DFT results

Crystal	Space group	Functional	Shear modulus [GPa]	Young's modulus [GPa]	measured
hexagonal tantalum manganese silicide Ta2Mn3Si	P63/mmc	r2SCAN	133	327	-
Ba2HfTiO6	P4mm	r2SCAN+rVV10	105	258	-
monoclinic Pd2Al5 intermetallic	C2/c	r2SCAN	58	151	-
monoclinic O5SeY2	P21/c	r2SCAN	37	95	-
DySbTe3	R3m	r2SCAN+rVV10	21	51	-
ScAlO3 perovskite	Pnma	r2SCAN	132	331	shear modulus 140 GPa (perovskite, isotropic aggregate value)
tetragonal LaZn3In intermetallic	I4mm	r2SCAN+rVV10	36	94	-
B4 zinc monoxide	-	r2SCAN+U	42	115	shear modulus 44.2 GPa (zincite, polycrystal, 298 K, 99% dense, ultrasonic interferometry), Young's modulus 124 GPa (wurtzite, Voigt average from measured single-crystal stiffnesses)